compound; space group; method; a-axis lattice constant [Å]; lattice parameter c [Å]; D_calc [g/cm^3]; average nearest-neighbour interatomic distance [Å]; experiment
NiAs-type CrSb; P63/mmc; DFT-PBE; 4.016; 5.860; 7.051; 2.743; a = 4.14 Å (β hP4), density 7.08 g/cm³ (hexagonal)